* In6Bi3Pt in Cm: DFT-PBEsol formation enthalpy -0.07 eV atom⁻¹
* BaLuAgSe$_{3}$ (barium lutetium silver selenide) in Cmcm, orthorhombic: r²SCAN+D3(BJ) formation enthalpy -1.76 eV atom⁻¹
* V$_{6}$PtGa intermetallic in Pm$\bar{3}$, cubic: DFT (LDA) formation enthalpy -0.34 eV atom⁻¹
* Pt$_{3}$Ag$_{2}$ intermetallic in P$\bar{3}$m1, trigonal: WC formation enthalpy 0.00 eV atom⁻¹
* In$_{3}$GaSbAs$_{3}$ in Amm2, orthorhombic: PET-OMat-S (machine-learned potential) formation enthalpy -0.21 eV atom⁻¹
* Pd$_{2}$Cd$_{5}$Ag intermetallic in Cmmm, orthorhombic: PET-OMat-S (machine-learned potential) (remark: doubtful: it relaxed to a cell whose proportions differ from the given one's by over 8%) formation enthalpy -0.22 eV atom⁻¹
* Ba3SrTaNbO9 in P3m1: r²SCAN+D3(BJ) formation enthalpy -3.27 eV atom⁻¹
* MgAg$_{2}$SnS$_{4}$ (magnesium silver tin sulfide) in I$\bar{4}$2m, tetragonal: DFT-PBEsol formation enthalpy -0.55 eV atom⁻¹
* GeGaAsSe in P3m1, trigonal: r²SCAN+D3(BJ) formation enthalpy -0.35 eV atom⁻¹
* CdZn2SeTe2 in P3m1: PET-OMat-S+D3(BJ) (machine-learned potential) formation enthalpy -0.40 eV atom⁻¹
* LiCrSe$_{2}$ (lithium chromium selenide) in R3m, rhombohedral: hybrid DFT (HSE06) formation enthalpy -1.09 eV atom⁻¹
* MoW3Ir2Cu2 in C222: hybrid DFT (HSE06) formation enthalpy 0.19 eV atom⁻¹
* TiGeSi in F222, orthorhombic: TM formation enthalpy -0.65 eV atom⁻¹
* Ti$_{3}$Pd intermetallic in I4/mmm, tetragonal: rev-vdW-DF2 formation enthalpy -0.25 eV atom⁻¹
* In$_{3}$AlPAs$_{3}$ in Cm, monoclinic: hybrid DFT (HSE06) formation enthalpy -0.41 eV atom⁻¹
* TiMo5Pt2 in P-4m2: DFT-PBEsol formation enthalpy -0.25 eV atom⁻¹
* NbRhCu in I4mm: AM05 (remark: doubtful: it includes the strain energy of another functional's geometry) formation enthalpy -0.22 eV atom⁻¹
* KY2F7 in Cmmm: r²SCAN+D3(BJ) formation enthalpy -4.20 eV atom⁻¹
* La$_{5}$YSc$_{2}$O$_{12}$ (lanthanum yttrium scandium oxide) in P1, triclinic: hybrid DFT (HSE06) formation enthalpy -3.60 eV atom⁻¹
* GaAl$_{4}$As$_{2}$Sb$_{3}$ in I$\bar{4}$m2, tetragonal: TPSS formation enthalpy -0.21 eV atom⁻¹
* InBrCl$_{2}$ in P1, triclinic: r²SCAN+D3(BJ) formation enthalpy -1.38 eV atom⁻¹
* In$_{2}$AlP$_{2}$Sb in P$\bar{3}$m1, trigonal: hybrid DFT (HSE06) (remark: doubtful: it includes the strain energy of another functional's geometry) formation enthalpy -0.09 eV atom⁻¹
* Ge$_{3}$P$_{4}$ in Fd$\bar{3}$m, cubic: DFT-PBEsol formation enthalpy 0.22 eV atom⁻¹
* LaRuCuB2 in I-4m2: mBEEF formation enthalpy -0.23 eV atom⁻¹
* Pb$_{4}$SnS$_{5}$ (lead tin sulfide) in C2/m, monoclinic: vdW-DF3-opt2 (remark: doubtful: it includes the strain energy of another functional's geometry) formation enthalpy -0.65 eV atom⁻¹
* ZrV$_{3}$C$_{2}$N$_{2}$ in Pmmm, orthorhombic: DFT (r2SCAN) formation enthalpy -0.96 eV atom⁻¹
* In3Se2S2 in C2/m: SG4 (remark: doubtful: it includes the strain energy of another functional's geometry) formation enthalpy -0.49 eV atom⁻¹
* Cd$_{2}$Be$_{4}$S$_{5}$Se in R3m, rhombohedral: hybrid DFT (HSE06) formation enthalpy -0.90 eV atom⁻¹
* Ga4N2AsSb in Pmm2: BEEF-vdW formation enthalpy 0.02 eV atom⁻¹
* MgSnTe$_{2}$ (magnesium tin telluride) in R$\bar{3}$m, rhombohedral: hybrid DFT (HSE06) (remark: doubtful: it includes the strain energy of another functional's geometry) formation enthalpy -0.59 eV atom⁻¹
* MgSc$_{2}$SiN$_{4}$ in I$\bar{4}$2m, tetragonal: DFT (r2SCAN) formation enthalpy -1.52 eV atom⁻¹
* CdSiN2 in R-3m: PET-OMAD-S (machine-learned potential) formation enthalpy 0.40 eV atom⁻¹